With rev-vdW-DF2, we obtain for Ta_Si defect 4.5 Å beneath the Mo/Si-terminated tetragonal MoSi₂(110) surface a vertical position of Ta above the clean surface's outermost atoms of -4.45 Å, a Ta offset from the lattice site of 0.10 Å, a r(Ta–nearest Mo) of 2.63 Å, a r(Ta–nearest Si) of 2.65 Å, a Bader effective charge of Ta of 0.88 e and a maximum displacement of the host atoms of 0.13 Å.